{"formula": "β-Si3N4", "sg": "P63/m", "case": "Al on Si's site, charge 0, spin 1/2, about Cs symmetry, nucleus: N with 2 Si at 1.77 Å and 1 Al at 1.91 Å, with the most spin", "xc": "DD-PBE0 on HSE06 geometries", "¹⁴N Fermi contact hyperfine constant [MHz]": 24.0, "¹⁴N dipolar HFCC A_dip (A∥ = A_iso + 2A_dip) [MHz]": 34.2, "¹⁴N NQCC [MHz]": 3.97, "spin density integrated over the atom's Voronoi cell [electrons]": 0.689}
{"formula": "α-GaN", "case": "Ge_N center, charge +1, spin 1, about C3v symmetry, nucleus: N with 4 Ga at 1.92 to 1.97 Å, 3.24 Å from the atom with the most spin, mean of 6 alike", "xc": "DD-PBE0 on HSE06 geometries", "¹⁴N Fermi contact hyperfine constant [MHz]": 6.04, "¹⁴N dipolar HFCC A_dip (A∥ = A_iso + 2A_dip) [MHz]": 2.24, "¹⁴N NQCC [MHz]": 0.37, "spin density integrated over the atom's Voronoi cell [electrons]": 0.085}